Simulation summary

1. CrAg3Te4 (No. 44): PBEsol mean atomic volume 27.3 Å3/atom
2. LaRuAuGa2 (P4/nmm): r²SCAN+rVV10 heat of formation -0.57 eV atom⁻¹